First-principles data

According to MS-B86bl, a substitutional Hg impurity at the Al site in tetragonal NbPd$_{2}$Al [P4/mmm, No. 123] (1 in 8) (remark: doubtful: the average over energy may be far from the value at the Fermi level itself, and can even change the other way) has a DOS within ~0.4 eV of E$_{F}$ of 0.603 states/eV per atom.
According to DFT-PBEsol, orthorhombic Al$_{2}$GaPAs$_{2}$ (0 1 0) [Imm2, No. 44] (11.9 Å film) has a calculated E$_{g}$ of 0.98 eV.
At the PET-OMAD-S (machine-learned potential) level, monoclinic In$_{6}$Al$_{4}$P$_{7}$NAs$_{2}$ [Pm, No. 6] (remark: doubtful: the cell and its end members may not have kept one structure) shows a formation energy referenced to the R3m phases of In$_{3}$Al$_{2}$N$_{4}$As and In$_{3}$Al$_{2}$P$_{4}$As of 58.89 meV per atom.
According to DFT-PBEsol, a (110) slab of Cs$_{2}$CrF$_{6}$ (about 13 Å thick) has a workfunction of 5.64 eV.
According to rev-vdW-DF2, monoclinic niobia [P2$_{1}$/m, No. 11] (remark: doubtful) has an electron effective mass of 1.02 m_0. As measured, Nb2O5 (α) has an electron mass of 4 m_e (oxygen-deficient, n-type, Seebeck effect).
According to DFT (r2SCAN), a substitutional Ga impurity at the In site (next to 4 Sb) in monoclinic In$_{2}$Al$_{2}$AsSb$_{3}$ [Pm, No. 6] (1 in 8) has a calculated widest DOS gap near the Fermi level E$_{F}$ of 0.302 eV and a calculated HOMO-LUMO energy gap ΔE$_{HL}$ of 0.302 eV.
According to DFT-PBEsol, monoclinic Cd$_{5}$S$_{3}$Se$_{2}$ (0 1 0) [Cm, No. 8] (4.2 Å film) has a CBM depth below vacuum of 3.85 eV.
According to hybrid DFT (HSE06), cubic Zr$_{2}$Ir$_{6}$B (1 1 1) [Fm-3m, No. 225] (13.9 Å film) has a calculated E$_{g}$ of 0.00 eV.